DFT (PBEsol) run on Nb4VS8 (P6_3/mmc) (remark: the magnetic order is undecided) finished: maximum magnetic moment on an individual atom = 1.40 μ_B, saturation magnetisation μ_0M_s = 0.08 T, absolute DOS spin polarization at EF = 33 %, energy change from FM to the most stable non-FM ordering = 1 meV per magnetic atom